We ran r2SCAN+D3(BJ) on AgP2BiSe6 (space group R-3, no. 148) and found that its hole effective mass (harmonic mean over directions) is 1.390 m0.
We ran LDA on BaSbO3 (space group C2/m, no. 12) (remark: doubtful) and found that its hole effective mass (harmonic mean over directions) is 0.625 m0.
We ran r2SCAN on TiSi2C3 (space group P3m1) (remark: doubtful) and found that its hole effective mass (harmonic mean over directions) is 0.712 m0.
When alpha-ZrNCl (space group Pmmn, no. 59) is calculated with rVV10 (remark: doubtful), the hole effective mass (harmonic mean over directions) is 0.710 m0.
We ran rev-vdW-DF2 on Cu2TeCl6 (space group R-3) (remark: doubtful) and found that its hole effective mass (harmonic mean over directions) is 3.626 m0.
We ran r2SCAN on Cs2SnBr4I2 (space group I4/mmm, no. 139) (remark: doubtful) and found that its hole effective mass (harmonic mean over directions) is 1.033 m0.
When ZnSnWO6 (space group P-31c, no. 163) is calculated with mTASK (remark: doubtful), the hole effective mass (harmonic mean over directions) is 2.789 m0.
When CaPb4S5 (space group Immm) is calculated with LDA, the hole effective mass (harmonic mean over directions) is 0.188 m0, the polycrystalline shear modulus in the Voigt-Reuss-Hill approximation is 35.70 GPa, the Young's modulus E in the Hill approximation is 90.62 GPa, the Poisson's ratio (Hill) is 0.269 and the polycrystalline longitudinal sound velocity is 4.049 km s⁻¹.
We ran r2SCAN on Sc4TaNb3O16 (space group C2) (remark: doubtful) and found that its hole effective mass (harmonic mean over directions) is 2.793 m0.
When SrBiO3 (space group R3) is calculated with PBEsol (remark: doubtful), the hole effective mass (harmonic mean over directions) is 6.243 m0.
When Tl2PdHgCl6 (space group C2/m, no. 12) is calculated with LDA (remark: doubtful), the hole effective mass (harmonic mean over directions) is 1.728 m0.
When Ga4TeSe2S (space group Pm, no. 6) is calculated with r2SCAN+D3(BJ), the hole effective mass (harmonic mean over directions) is 0.347 m0, the polycrystalline shear modulus in the Voigt-Reuss-Hill approximation is 15.99 GPa, the Young's modulus E in the Hill approximation is 39.99 GPa and the Poisson's ratio (Hill) is 0.251.